Calculated properties

We ran DFT-PBE on Fe4HfMnO8 in F-43m, no. 216 (remark: not the ground state) and found that its calculated bandgap energy is 0.00 eV.
We ran DFT-PBEsol on the MoN2Zr(11-20) surface in P-6m2, no. 187 (slab thickness = 8.8 Å) and found that its specific surface energy is 2.29 J/m^2.
We ran DFT-r2SCAN on In4Ga2As5Sb in P3m1 (remark: doubtful: it includes the strain energy of another functional's geometry) and found that its ΔHf is -0.35 eV/atom.
When copper on the germanium site (site 5 of 5) in Ge5Ni8Si3 in Pm, no. 6 (substitution level 1/10) is calculated with DFT-r2SCAN (remark: doubtful: it includes the strain energy of another functional's geometry), the ΔE_sub is 0.98 eV.
We ran DFT-r2SCAN on HgZnTe2 in P63mc and found that its lattice parameter a is 4.478 Å and its c is 14.71 Å.
When the neutral hydrogen interstitial in InN2Sc in R-3m, no. 166 (-2% biaxial strain in the (0001) plane (cubic {111}), 28-atom supercell) is calculated with DFT-PBEsol, the calculated widest band gap in the vicinity of the Fermi level is 1.699 eV and the calculated energy gap between occupied and unoccupied states is 0.000 eV.
We ran MACE-MPA-0+D3(BJ) (machine-learned potential) on a neutral nitrogen vacancy in wurtzite indium nitride (supercell of 36 atoms, under indium-rich conditions) and found that its ΔEf is 1.28 eV.
When HgMg2SeTe3Zn in Pm, no. 6 is calculated with DFT-PBEsol, the density ρ is 5.267 g/cm³, the average nearest-neighbor distance is 2.653 Å, the lattice parameter a is 7.664 Å, the lattice constant b is 4.413 Å, the c is 7.665 Å and the interaxial angle β in the conventional cell is 109.3 deg.